- osmium [No. 194], Pt solute atom at an Os lattice site near the I2 SF on (0001): DFT-r2SCAN (remark: this method missed its lab check; the reference site may not be converged) change in fault energy per 1% of sites, estimated for a dilute random solid solution -23.5 mJ/m²